DFT results

| formula | space group | case | theory | theoretical minimum direct band gap [eV] |
|---|---|---|---|---|
| Cu2ZnBr4 | No. 111 | at 4.5 GPa | rSCAN | 1.665 |